| Compound | Case | Functional | Remark | Result |
|---|---|---|---|---|
| Si-Si scission by F⁻(aq) (Si model cluster: Si(OH)$_3$-Si(SiH$_3$)$_3$) | 3 extra explicit H2O, [etchant] = 1 M, associative pathway | LC-ωPBE-D3(BJ)/SMD//B3LYP-D4 | this method missed its lab check | ΔG‡ at 25 °C (maximum rise in G from the reactants or any prior minimum) 51.3 kJ/mol; log10 of the Eyring rate constant per bond (s⁻¹) at 25 °C and 1 M etchant 3.8 |
| precursor complex in the gas-phase ligand metathesis of ReCl$_5$ with Zn(C$_2$H$_5$)$_2$ giving Re(C$_2$H$_5$)Cl$_4$ and Zn(C$_2$H$_5$)Cl | on the triplet surface | r²SCAN-D4//ωB97X-D3(BJ) | not checked against measurements; strong spin-orbit coupling is left out | H$_{rel}$ (298 K, separated reactants as zero) -25.0 kJ/mol |